We ran r2SCAN+rVV10 on BiSn4Te7 [P-3m1] and found that its calculated band gap is 0.00 eV.

We ran DFT-r2SCAN on NiRu3P2 [Pmc21] (remark: elastically unstable) and found that its elastic constant (C11) is 358 GPa, its elastic constant (C12) is 209 GPa, its elastic constant (C13) is 195 GPa, its elastic constant (C22) is 404 GPa, its elastic constant (C23) is 233 GPa and its elastic constant (C33) is 195 GPa.

When InYLa₂O [P4/mmm, #123] is calculated with r2SCAN+rVV10, the volume is 24.6 Å³/atom.

We ran DFT-r2SCAN on Ga₄Nb₂Ti [I4/mmm, #139] and found that its field gradient Vzz (Ti) is 4.69 ×10²¹ V/m², its field gradient's asymmetry (Ti) is 0.00, its quadrupole coupling size (Ti) is 28.0 MHz, its highest NQR line (Ti) is 6.00 MHz, its field gradient Vzz (Nb) is -9.11 ×10²¹ V/m² and its field gradient's asymmetry (Nb) is 0.00.

When Hf₆P₂N [C2/m, #12] is calculated with DFT-r2SCAN, the mean Bader basin volume (Hf) is 16.5 Å³, the mean Bader basin volume (P) is 21.1 Å³ and the mean Bader basin volume (N) is 11.8 Å³.

When PdTa₂ [Fmmm, #69] is calculated with DFT-r2SCAN, the states at Fermi level with spin-orbit coupling is 0.75 per eV per atom.

We ran DFT-r2SCAN on In₅Ni₂Ba [Immm, #71] and found that its absorption of a small sphere in water (400 to 700 nm) is 16 μm²/μm³ and its absorption of a small sphere in water (700 to 1350 nm) is 4.9 μm²/μm³.

We ran r2SCAN+rVV10 shifted to the HSE06 gap on Mg₂Tl₃Cl₇ [Cmmm, #65] and found that its refractive index at 589 nm (along a) is 2.02, its refractive index at 589 nm (along b) is 2.00 and its refractive index at 589 nm (along c) is 2.02.

We ran DFT-r2SCAN on NiFeCaAs₂ [I-4m2, #119] and found that its plasma frequency is 2.02 eV, its rms Fermi velocity is 2.65 ×10⁵ m/s, its resistivity times mean free path is 33.5 ×10⁻¹⁶ Ω m², its lowest plasma frequency is 1.30 eV, its highest plasma frequency is 2.30 eV and its resistivity times mean free path along best axis is 26.0 ×10⁻¹⁶ Ω m².

We ran DFT-r2SCAN on In₂Zr₆C [P4/mmm, #123] and found that its mean Bader charge (Zr) is 0.90 e, its mean Bader charge (In) is -1.53 e and its mean Bader charge (C) is -2.33 e.

When EuSb2O4Cl [P4/mmm] is calculated with DFT-r2SCAN, the net moment is 0.00 μB/atom.

When C₁₁H₁₂O₅ [Cc, #9] is calculated with r2SCAN+rVV10 shifted to the HSE06 gap, the refractive index at long wavelengths is 1.67, the electronic permittivity is 2.79, the refractive index at 589 nm is 1.70, the birefringence at long wavelengths is 0.132, the birefringence at 589 nm is 0.149 and the Abbe number is 34.

When Ir₄NiSc₅ [P4/mmm, #123] is calculated with DFT-r2SCAN, the states at the Fermi level per eV per atom of its element (Sc 3d) is 0.20, the states at the Fermi level per eV per atom of its element (Ni 3d) is 0.48 and the states at the Fermi level per eV per atom of its element (Ir 5d) is 0.18.

We ran DFT-r2SCAN on Cu2NiCr3Se8 [R-3m] and found that its largest spin moment within a sphere is 2.82 μB.

When FeGaCm₃S₇ [P6₃, #173] is calculated with DFT-r2SCAN, the nearest neighbours (Ga–S) is 2.25 Å, the nearest neighbours (Fe–S) is 2.48 Å and the nearest neighbours (Cm–S) is 2.81 Å.

We ran DFT-r2SCAN on Co₃FeN [Pm-3m, #221] (remark: metallic, and in good metals electrons carry most of the heat) and found that its bulk over shear modulus is 2.07, its longitudinal sound speed is 6.96 km/s, its transverse sound speed is 3.77 km/s, its mean sound speed is 4.21 km/s, its Debye temperature is 577 K and its minimum lattice thermal conductivity is 1.7 W/(m K).

When NpCe₃Ca₄N₈ [R-3m, #166] is calculated with DFT-HSE06, the calculated band gap is 1.76 eV.

We ran DFT-r2SCAN on NiFe [Pmma, #51] and found that its interband ε2 (0.5 eV) is 11, its interband ε2 (0.75 eV) is 15, its interband ε2 (1 eV) is 18, its interband ε2 (1.25 eV) is 17, its interband ε2 (1.5 eV) is 23 and its interband ε2 (2 eV) is 28.

We ran DFT-r2SCAN on Pt₂MoGe₂Si [Pmc2₁, #26] and found that its electrons per atom (filled shells, Mo 4d) is 5.5, its band centre from the Fermi level (filled shells, Mo 4d) is -2.82 eV, its electrons per atom (filled shells, Pt 5d) is 8.9, its band centre from the Fermi level (filled shells, Pt 5d) is -4.42 eV, its electrons per atom (filled shells, Ge 4s) is 1.3 and its band centre from the Fermi level (filled shells, Ge 4s) is -9.64 eV.

When Ti₅ScN₄ [C2/m, #12] is calculated with DFT-r2SCAN, the field gradient Vzz (Sc) is -2.52 ×10²¹ V/m², the field gradient's asymmetry (Sc) is 0.21, the quadrupole coupling size (Sc) is 13.4 MHz and the highest NQR line (Sc) is 2.85 MHz.

We ran DFT-r2SCAN on ReEr₂B₆ [Pbam, #55] and found that its volume is 10.6 Å³/atom.

We ran DFT-r2SCAN on La4Zn3Ge [P4/mmm] and found that its absorption of a small sphere in water (400 to 700 nm) is 18 μm²/μm³ and its absorption of a small sphere in water (700 to 1350 nm) is 5.2 μm²/μm³.

We ran r2SCAN+rVV10 on ZrLa₃Tl₃S₈ [R-3m, #166] and found that its electron density of states mass is 1.1 m_e, its effective density of conduction states at 300 K is 3e+19 per cm³, its distance to the next conduction band is 0.40 eV, its hole mass is 0.53 m_e, its hole density of states mass is 0.58 m_e and its effective density of valence states at 300 K is 1.1e+19 per cm³.

We ran DFT-r2SCAN on Ni₈Ge₂Si [Immm, #71] and found that its bulk modulus is 200 GPa.